Computed values

With ωB97M-V//r²SCAN+rVV10 with a CCSD(T) cluster correction, we obtain for the ligand transfer F* + HCOOH → HCOO* + HF, which hands HCOO to a top Si atom (originally bonded to 3 O and 1 F) on α-cristobalite SiO₂(101), θ(F) = 4.9 nm⁻² (lateral cell area of 1.63 nm²) (remark: r2SCAN+rVV10 missed its lab check on barriers) an intrinsic barrier from the adsorbed state of 1.00 eV, a TS energy relative to separated reactants of 0.58 eV, a reverse activation barrier relative to the adsorbed products of 0.49 eV and an overall barrier including desorption (largest rise from any state to a later one) of 1.00 eV.

Calculations on a Hf atom (bonded to 5 O at 1.98 to 2.17 Å and 1 F at 2.72 Å; bonded to the added F; 0.9 Å into the amorphous HfO2 from the interface) at an O vacancy with added F (charge +1; 0.9 Å into the amorphous InGaZnO4 from the interface) in a stack of a-HfO₂ on a-InGaZnO₄ with HSE06 ΔSCF (remark: atoms' shifts narrowly missed their lab check; one small model of the interface; includes a wider rearrangement of the stack; the frozen core made Hf's shifts 21% too large in test molecules) yield a Hf 4f CLS vs. mean BE inside defect-free a-HfO₂ of 0.26 eV.

With HISS, we obtain for Cl substituting for Se in 2H-tungsten(IV) selenide (space group No. 194) (N↑ − N↓ equivalent to 0 μB at q = +1 and 1 μB at q = 0) (remark: the carrier changes its orbital on the way; such barriers missed their lab check, and real ones can be far lower) a classical hole capture barrier at charge 0 from the configuration coordinate diagram of 0.41 eV.

Calculations on an interstitial In atom in zinc-blende aluminium arsenide (space group No. 216) (in the lowest-energy configuration along its migration path) with hybrid DFT (HSE06) (remark: a rival form or path lies close; not checked against measurements) yield a relaxation volume in charge state +3 with the Fermi level at the valence band maximum of 25.5 Å3 and a defect relaxation volume in charge state +3 at EF = E_CBM of 15.2 Å3.

With DFT (r2SCAN), we obtain for a Zn atom (bonded to 4 O at 1.90 to 2.28 Å) in amorphous indium gallium zinc oxide with an atomic ratio of In:Ga:Zn = 1:1:2 (non-defective cell, melt-quench realization 8) (remark: such values missed their lab check; a learned potential made the glass) a ⁶⁷Zn quadrupole coupling constant (C_Q) of 35.6 MHz and an electric field gradient asymmetry parameter of 0.38.

Calculations on diffusion of interstitial Au in molybdenum hemicarbide (Mo₂C) (space group No. 60) (setting with a shortest and b longest) with RPBE on r²SCAN geometries (remark: not checked against measurements) yield an activation energy for migration in the [001] direction of 0.79 eV, an in-plane (010) migration barrier, upper bound of 2.21 eV, an upper bound on the migration barrier for three-dimensional diffusion of 2.39 eV and a formation energy of the highest transition state for Au migration, referenced to bulk Au of 7.48 eV.

Calculations on the surface reaction Si₃H₈* → SiH₃SiH₂SiH₂* + H* on silicon-terminated CoSi₂(111) precovered with 3.6 CO/nm² (simulation cell of 1.12 nm² in the surface plane) with harmonic transition-state theory on rev-vdW-DF2 (remark: this method missed its lab check on clean surfaces' barriers) yield a 200 °C forward rate constant, log10(k/s⁻¹) of 6.0, a 300 °C forward rate constant, log10(k/s⁻¹) of 7.0, a 400 °C forward rate constant, log10(k/s⁻¹) of 7.7, a log10 of the backward rate constant in site⁻¹ s⁻¹ at 300 °C and unit coverages of 3.1 and a log10(reaction probability per collision from the gas) at 300 °C, site blocking by the layer ignored of -5.8.

Calculations on the reaction SiH3* → SiH2* + H* (decomposition of an adsorbed fragment; the group's H moves to a surface As atom that is three or more bonds from its site, and its Si atom bonds to a surface Ga atom that is two bonds from its site) at a threefold atom at the trench's edge and the dimer atom that it bears (Ga-SiH3 and As-H) on otherwise clean GaAs(001)-β2(2×4) surface (2.55 nm² slab cell) with RPBE//r²SCAN+rVV10 (remark: r2SCAN+rVV10 missed its lab check on barriers) yield a forward reaction barrier, Ea,fwd of 1.72 eV and a reverse activation barrier Ea(rev) of 0.71 eV.